{"compound": "rhombohedral NbS2H", "space_group": "R3m", "method": "SOGGA", "remark": "doubtful: it includes the strain energy of another functional's geometry", "formation energy [eV per atom]": -0.96}
{"compound": "cubic BaSrIrNiO6", "space_group": "F-43m", "method": "DFT-HSE06", "formation energy [eV per atom]": -1.78}
{"compound": "TiNi6Cd", "space_group": "P4/mmm", "method": "DFT-r2SCAN", "formation energy [eV per atom]": -0.17}
{"compound": "cubic CaZn3Se4", "space_group": "P-43m", "method": "rVV10", "remark": "doubtful: it includes the strain energy of another functional's geometry", "formation energy [eV per atom]": -0.89}
{"compound": "rhombohedral RbCO3", "space_group": "R-3c", "method": "SevenNet-l3i5 (machine-learned potential)", "formation energy [eV per atom]": -1.47}
{"compound": "tetragonal Sc4Au6CuAg", "space_group": "I4mm", "method": "DFT-r2SCAN", "formation energy [eV per atom]": -0.75}
{"compound": "orthorhombic Ir5RhCo4", "space_group": "Amm2", "method": "DFT-HSE06", "remark": "doubtful: the cell isn't fully relaxed", "formation energy [eV per atom]": -0.05}
{"compound": "tetragonal ScAu2Si2", "space_group": "I4/mmm", "method": "DFT-PBEsol", "formation energy [eV per atom]": -0.46}
{"compound": "tetragonal TiRh2Al3", "space_group": "P4/mmm", "method": "DFT-PBEsol", "formation energy [eV per atom]": -0.85}
{"compound": "rhombohedral CdAl4As4S", "space_group": "R3m", "method": "DFT-HSE06", "remark": "doubtful: it includes the strain energy of another functional's geometry", "formation energy [eV per atom]": -0.67}
{"compound": "rhombohedral K3WO3F3", "space_group": "R3", "method": "DFT-r2SCAN", "formation energy [eV per atom]": -2.76}
{"compound": "monoclinic K2CaPbO4", "space_group": "P2/m", "method": "r2SCAN+rVV10", "formation energy [eV per atom]": -1.93}
{"compound": "cubic AuAl", "space_group": "P213", "measured": "AuAl (β): formation enthalpy = -77.4 kJ/mol", "method": "DFT-HSE06", "formation energy [eV per atom]": -0.32}
{"compound": "tetragonal Na4GaBr5", "space_group": "I4/m", "method": "PET-OMat-S (machine-learned potential)", "formation energy [eV per atom]": -1.48}
{"compound": "tetragonal BaMgTiSe4", "space_group": "P4/nbm", "method": "DFT-PBEsol", "formation energy [eV per atom]": -1.38}
{"compound": "hexagonal Ag5In", "space_group": "P-62m", "method": "optB88-vdW", "formation energy [eV per atom]": -0.02}
{"compound": "cubic CuAu3I4", "space_group": "P-43m", "method": "PBEsol+SOC", "remark": "doubtful: it includes the strain energy of another functional's geometry", "formation energy [eV per atom]": -0.06}
{"compound": "Mg2CdHgZn2Te6", "space_group": "P2", "method": "DFT-r2SCAN", "formation energy [eV per atom]": -0.54}
{"compound": "In4GaSb3Te3", "space_group": "Pmm2", "method": "PET-OMat-S (machine-learned potential)", "formation energy [eV per atom]": -0.21}
{"compound": "CdHg4S4Se", "space_group": "R3m", "method": "DFT-PBEsol", "formation energy [eV per atom]": -0.27}
{"compound": "orthorhombic CsRbLi2Hg2Te4", "space_group": "Cmm2", "method": "DFT-PBEsol", "formation energy [eV per atom]": -0.72}
{"compound": "SrLi2O2", "space_group": "I41/amd", "method": "DFT-r2SCAN", "formation energy [eV per atom]": -2.19}
{"compound": "monoclinic Pb2GeSiS8", "space_group": "C2/m", "method": "DFT-PBEsol", "formation energy [eV per atom]": -0.08}
{"compound": "trigonal NbPt3S6Se2", "space_group": "P3m1", "method": "r2SCAN+D3(BJ)", "formation energy [eV per atom]": -0.66}
{"compound": "rhombohedral CaIn2P2", "space_group": "R-3m", "method": "DFT-PBEsol", "formation energy [eV per atom]": -0.60}
{"compound": "cubic platinum digermanide", "space_group": "Fm-3m", "method": "DFT-HSE06", "formation energy [eV per atom]": -0.37}
{"compound": "monoclinic Zn2Ge2P3Sb", "space_group": "C2", "method": "PET-OMAD-S (machine-learned potential)", "formation energy [eV per atom]": -0.12}
{"compound": "tetragonal TaTiCo6", "space_group": "P4/mmm", "method": "DFT (LDA)", "formation energy [eV per atom]": -0.35}
{"compound": "rhombohedral CsKGaInCl6", "space_group": "R3", "method": "r2SCAN+D3(BJ)", "remark": "doubtful: it includes the strain energy of another functional's geometry", "formation energy [eV per atom]": -1.69}
{"compound": "MgAg2PbS4", "space_group": "P-42m", "method": "DFT-PBEsol", "formation energy [eV per atom]": -0.41}
{"compound": "CaAu4Sb2", "space_group": "R-3m", "method": "DFT-PBEsol", "formation energy [eV per atom]": -0.29}
{"compound": "cubic Nb2CrCu", "space_group": "Fm-3m", "method": "r2SCAN+rVV10", "remark": "doubtful: it includes the strain energy of another functional's geometry", "formation energy [eV per atom]": 0.21}